First-principles data

crystal & space group & functional & computed maximum gap around the Fermi energy [eV] & computed E$_{LUMO}$ − E$_{HOMO}$ [eV] \\
\hline
ZrPtGe & F-43m & DFT (PBEsol) & 1.244 & 1.244 \\